Compound  Symmetry  Case  Theory  ρλ along the c-axis [10⁻¹⁶ Ω m²]
tetragonal AlLa3Y2  P4/mmm, No. 123  constrained to the MgLa3Y2 lattice  PBEsol  21.80
tetragonal Y3Au2Si  P4/mmm, No. 123  constrained to the Y3Au2Ga lattice  r2SCAN  25.09